## zinc-blende gallium monoarsenide [No. 216], Sn_Ga-V_As, charge +1, spin 1/2, about Cs symmetry, nucleus: As with 3 Ga at 2.44 to 2.46 Å and 1 Sn at 2.73 Å, 5.99 Å from the atom with the most spin
DD-PBE0 on HSE06 geometries results
remark: this charge is never the stable one; the isotropic part lacks core polarization
Fermi contact hyperfine constant of ⁷⁵As: 246 MHz
axial hyperfine interaction parameter b for ⁷⁵As (where A∥ = a + 2b): 22.7 MHz